According to r2SCAN+rVV10, the 197Au Mössbauer spectrum of BaAuP in P213 has a quadrupole splitting (Au) of 6.38 mm/s, a field gradient Vzz (Au) of 60.2 ×10²¹ V/m² and a field gradient's asymmetry (Au) of 0.00.
According to DFT (r2SCAN), Mo2CrB2 in Immm has a Curie Weiss temperature of 17 K.
According to r2SCAN + SOC, Tl2MnGeTe4 in I-42m has an orbital moments (spins along a, Mn) of 0.030 μB and an orbital moments (spins along [0 1 0.07], Mn) of 0.030 μB.
At the DFT (r2SCAN) level, Ga7 Ir2 Mg3 in C2/c, #15 shows a field gradient Vzz (Ir) of -4.75 ×10²¹ V/m², a field gradient's asymmetry (Ir) of 0.64, a quadrupole coupling size (Ir) of 93.8 MHz and a highest NQR line (Ir) of 50.0 MHz.
At the r2SCAN + SOC level, P3 Pd3 Sr2 in Immm, #71 (remark: The undoped crystal's own electrons and holes change the coefficient by 10 μV/K or more up to 10²¹ per cm³ at 300 K, up to 10²¹ at 600 K and up to 10²¹ at 900 K, and the second set's often at heavier doping and lower temperature too. Those values, of which some even have their sign reversed, hang on the overlap, and on giving electrons and holes the same relaxation time. r2SCAN can close a real gap) shows a undoped Seebeck coefficient (a, 300 K) of -4 μV/K, a undoped Seebeck coefficient (a, 600 K) of -5 μV/K, a undoped Seebeck coefficient (a, 900 K) of -6 μV/K, a undoped Seebeck coefficient (b, 300 K) of -2 μV/K and a undoped Seebeck coefficient (b, 600 K) of -6 μV/K.
According to r2SCAN+rVV10 shifted to the HSE06 gap, C₄H₄N₂NiO₁₀V₄ in Cmcm, #63 has a direct absorption at 589 nm of 24 per μm.
According to hybrid DFT (HSE06), Ce3 Rb3 S8 Y1 in R-3m, #166 has a sizes of the largest moments within atomic spheres (Ce) of 0.99 μB.
According to r2SCAN+rVV10, Ga1 In1 S2 Se1 in Cmc2₁, #36 has a rms displacement at 298 K (In, a) of 0.099 Å, a rms displacement at 298 K (In, b) of 0.122 Å, a rms displacement at 298 K (In, c) of 0.101 Å, a rms displacement at 298 K (Ga, a) of 0.096 Å, a rms displacement at 298 K (Ga, b) of 0.126 Å and a rms displacement at 298 K (Ga, c) of 0.093 Å.
According to DFT (r2SCAN), Ba1 Ge2 Ir2 in Fddd, #70 has a field gradient Vzz (Ir) of -9.97 ×10²¹ V/m² and a field gradient's asymmetry (Ir) of 0.77.
According to DFT (r2SCAN), the 197Au Mössbauer spectrum of ZrPdAuAl in P63mc has a quadrupole splitting (Au) of -0.07 mm/s, a field gradient Vzz (Au) of -0.70 ×10²¹ V/m² and a field gradient's asymmetry (Au) of 0.00.
At the DFT (r2SCAN) level, Os-189 Moessbauer spectrometry of Al2 B1 La1 Os2 in P4/mmm, #123 shows an isomer shift against a source of ¹⁸⁹Ir (Os) of 0.10 mm/s, a quadrupole coupling (Os) of -14.66 mm/s, a field gradient Vzz (Os) of -20.6 ×10²¹ V/m² and a field gradient's asymmetry (Os) of 0.71.
According to r2SCAN+rVV10, the TiN (001)/VB (101) interface (remark: the work of adhesion missed its lab check) has a contact angle of 0 degrees.
At the r2SCAN+U+rVV10 shifted to the HSE06 gap level, C1 Mn1 O5 in P1, #1 shows a refractive index at 589 nm (at 22° from a) of 1.76, a refractive index at 589 nm (at 49° from b) of 1.88 and a refractive index at 589 nm (at 35° from c) of 2.59.
At the r2SCAN with HSE06's shift level, amorphous antimony-tellurium-selenium (31 at.% Sb, 62 at.% Te and 7 at.% Se) (remark: a learned potential made the glass; this method failed a lab check: Tauc gap, between like materials) shows a calculated Tauc gap of 0.670 eV.
According to DFT (r2SCAN), BaAu2(SO4)4 in C2/m (at 300 K) has a four phonon percent of heat carrying phonons scattering of 10 and a tunnelling percent of conductivity of 9.
At the HSE06 + SOC level, O1 P1 Y1 Zn1 in R-3m, #166 shows a undoped conductivity over relaxation time (a, 900 K) of 5.5e-05 ×10¹⁸ per Ω m s and a undoped conductivity over relaxation time (c, 900 K) of 1.4e-05 ×10¹⁸ per Ω m s.
According to r2SCAN with HSE06 band edges, a La substitutional on Ba (La_Ba) in Ba4 O10 Zr3 in I4/mmm, #139 (4e site at (0, 0, 0.3), most favorable growth conditions for the defect) (remark: further charges may be stable) has a formation energy with Fermi level in mid gap of -1.21 eV.
At the r2SCAN+rVV10 level, Cl1 N1 Pu1 in R-3m, #166 shows an other spins edge below the valence band top of 0.71 eV and an other spins edge above the conduction band bottom of 1.07 eV.
At the r2SCAN + SOC level, Co1 Mn1 Nb1 Pt1 in Pmmm, #47 shows an orbital moments (spins along b, Co) of 0.032 μB and an orbital moments (spins along b, Pt) of 0.004 μB.
According to DFT (r2SCAN), VPtGa in Cmmm has a field gradient Vzz (Pt) of 18.5 ×10²¹ V/m² and a field gradient's asymmetry (Pt) of 0.72.
According to r2SCAN+rVV10, Ca6AuSb2 in P-62m has a field gradient Vzz (Au) of 25.4 ×10²¹ V/m², a field gradient's asymmetry (Au) of 0.00, a quadrupole coupling size (Au) of 336 MHz and a highest NQR line (Au) of 168 MHz.
At the r2SCAN + SOC level, Fe1 Nb4 P1 in P4/mcc, #124 shows an orbital moments (spins along c, Nb) of -0.011 μB.
At the DFT (r2SCAN) level, Ir1 La1 Sr1 in P2₁/m, #11 shows a field gradient's asymmetry (La) of 0.01.
According to hybrid DFT (HSE06), an Al interstitial defect (Alᵢ) in In1 P1 has a transition level above valence band (+3/+2) of 0.74 eV, a transition level below conduction band (+3/+2) of 0.67 eV, a transition level above valence band (+2/+1) of 1.13 eV, a transition level below conduction band (+2/+1) of 0.29 eV, a transition level above valence band (+1/0) of 1.42 eV and a transition level below conduction band (+1/0) of 0.00 eV.